DFT results

compound & space group & system & functional & remark & ⁸⁹Y isotropic hyperfine coupling constant [MHz] & anisotropic ⁸⁹Y hyperfine parameter b (A∥ = a + 2b) [MHz] \\
\hline
cubic yttrium oxide & Ia-3 & F–Zr defect pair ($\mathrm{F_{O}}$–$\mathrm{Zr_{Y}}$), charge +1, spin 1/2, on the Y site with 6 O at a mean 2.28 Å, about C1 symmetry, nucleus: Y with 6 O at 2.25 to 2.34 Å, 3.48 Å from the atom with the most spin & DD-PBE0 on HSE06 geometries & hardly checked against measurements for such a metal; the isotropic part lacks core polarization & -7.29 & -0.32 \\